DFT results

CdMgS2 (space group P3m1, #156)
functional: DFT (LDA)
K_0: 64 GPa

SnNiI6 (space group R3, #146)
functional: DFT (LDA)
remark: doubtful: the gap is so narrow that the bands may be inverted
conduction-band effective mass: 0.87 mₑ

Zr2CaSrO6 (space group P4/mmm, #123)
functional: rigid-ion Morse (force field)
lowest Γ-point phonon frequency excluding acoustic modes (imaginary reported as negative): -84.69 1/cm

AlGaIn2O6 (space group R3, #146), +1% biaxial strain in the (11-20) plane
functional: DFT (PBEsol)
remark: doubtful
hole effective mass m_h* harmonically averaged over directions: 1.792 mₑ

Na4AsI (space group I4/mmm, #139)
functional: DFT (LDA)
E_f: -0.59 eV atom⁻¹

Si2N2O (space group Cmc21), +1.2% biaxial strain in the (001) plane
functional: PET-OMat-S (machine-learned potential)
E_strain: 3.554 meV atom⁻¹
avg. in-plane stress (+ = tension): 3.994 GPa

rutile HfO2 (space group P42/mnm)
functional: DFT (PBEsol)
lowest Γ-point phonon frequency excluding acoustic modes (imaginary reported as negative): 96.41 1/cm
direction-averaged optical dielectric constant: 4.724
orientationally averaged refractive index in the long-wavelength limit: 2.173
signed birefringence (n_ε − n_ω): 0.134
measured: HfO2 (phase not stated): electronic permittivity 4 (from refractive index squared), refractive index 1.95 (infrared)

tantalum nitride (space group Fm-3m, #225), on the lattice of ZrN
functional: DFT (PBE)
K_0: 184 GPa
measured: unstrained TaN (phase not stated): bulk modulus 288 GPa